Computed values

bare Mo(110) versus amorphous SiO2 with 4.1 OH per nm², initial uptake of bis(cyclopentadienyl)ruthenium with no inhibitor, precursor at 10 Pa
functional: transition-state theory on optB88-vdW//r2SCAN+rVV10 (no better than guessing on published processes)
remark: r2SCAN+rVV10 missed its lab check on sticking probabilities; first steps on ideal surfaces, not a film's selectivity; one patch of a glass that a learned potential made; the slab has a lower form; this approach missed its lab check on selectivity; uptake on Mo(110) may be too high
log10 of the uptake rate on Mo(110) over that on SiO2 (150 °C): 14.4
log10 of the uptake rate on Mo(110) over that on SiO2 (250 °C): 11.6
log10 of the uptake rate on Mo(110) over that on SiO2 (350 °C): 9.7